First-principles data

With r²SCAN+U, we obtain for LiNi2P3O10 (space group P2_1/m, No. 11) an incompressibility of 120 GPa. With DFT-r2SCAN, we obtain for Sr3Mg2In4 (space group C2/m, No. 12) an incompressibility of 32 GPa.